DFT results

Compound  Symmetry  System  Functional  Remark  Result
alpha-cristobalite SiO2 (101) surface carrying 4.9 × 10¹⁴ single silanols/cm²  -  band of the Si-O stretch of OH bonded to La and Si (mixed with the Si-O stretch of OH bonded to Si; the lower in wavenumber of 2 such; one mode per cell) at the reacting site after the step La-O-H* + HfCl4 → La-O-HfCl3* + HCl (earlier: LaCp3 binds at O-H and loses Cp as CpH, then H2O replaces the grafted group's Cp with OH, releasing CpH (twice)), 1.6 nm² supercell  r²SCAN+rVV10  such values missed their lab check in r2SCAN+rVV10; the product may have lower forms  harmonic wavenumber 886 cm-1; harmonic wavenumber with D in place of H 886 cm-1
clean Au(111)  -  ordered monolayer of the alcohol C12H26O (R-OH → RO* + ½ H2, R = dodecyl), coverage 3.92 molecules nm⁻², 2 per surface cell  rev-vdW-DF2  this kind of calculation missed its lab check; such tilts were far too large; without the herringbone reconstruction  mean tilt of the tails from the surface normal 48 degrees
interstitial H near the a-Y2O3/a-SiO2 interface  -  5.6 Å deep in a-Y2O3 from interface 2, 1 O + 1 Y bonded in charge state +1, 4 Y bonded in charge state -2  DFT-r2SCAN  one site in one model; shallow levels aren't counted; its depth differs with its charge  stable charge with the Fermi level at the VBM of amorphous Y2O3 1 e; stable charge with the Fermi level at the CBM of amorphous Y2O3 -1 e
baddeleyite (ZrO2)  -  complex formed by an oxygen monovacancy and titanium incorporated on the zirconium sublattice, charge +1, spin 1/2, on the O site with 3 Zr at a mean 2.09 Å, about C1 symmetry, nucleus: Zr with 6 O at 2.00 to 2.25 Å, 3.59 Å from the atom with the most spin  r²SCAN on HSE06 geometries  -  net spin on the atom (in its Voronoi cell) 0.036 electrons
4H-SiC  P63mc  Mg on Si's site next to P on C's site, on the quasi-cubic site of C and the quasi-cubic site of Si, net spin 2 μB at charge +1 and 1 μB at charge 0  HISS  the spin is unsure  mass-weighted displacement ΔQ between the charge states (+1/0) 0.99 amu^½ Å; largest displacement of an atom between the charge states (+1/0) 0.08 Å
non-crystalline In-Zn oxide of metal composition In:Zn = 1:3  -  H atom (neighbours Zn at 1.61 Å (which has 3 O), In at 1.87 Å (4 O); nearest O at 2.42 and 2.54 Å) at interstitial H (charge -1; as H on metal; nearest metals Zn at 1.6 Å, In at 1.9 Å, Zn at 2.7 Å, Zn at 3.0 Å and Zn at 3.1 Å)  DFT-r2SCAN  such values missed their lab check, which had only other elements; a learned potential made the glass; usually not the lowest form at this charge  quadrupole coupling C_Q of ²H 0.059 MHz; field-gradient asymmetry η 0.60
non-crystalline In-Ga oxide of metal composition In:Ga = 1:5  -  Ga atom (bonded to 5 O; 3.65 Å from the defect) at an O vacancy with two H 3.9 and 4.1 Å away (charge 0; as two H on metals; the missing O was bonded to 3 Ga; the metals nearest to the vacant site are Ga at 2.1 Å, Ga at 2.1 Å, Ga at 2.8 Å, Ga at 2.9 Å and Ga at 2.9 Å)  DFT-r2SCAN  not checked against measurements; a learned potential made the glass; includes a lasting rearrangement of the glass; with the core hole its sign may differ  initial-state Ga 1s binding-energy shift (relative to its element's mean in the defect-free film) -0.27 eV; initial-state Ga 1s binding-energy shift (relative to the same atom without the defect) -0.09 eV
regular Ge-Ge bond site in the near-interface region of Ge(001) with a nitrided GeO2 dielectric  -  1.1 Å into the Ge from interface 2, at a site bonded to 3 Ge + 1 N, Fermi level at the VBM of Ge  HISS  one site in one model; its rebonding leaves an atom further out short of a bond; not checked against measurements  formation energy from the neutral site as built (charge +1) 1.26 eV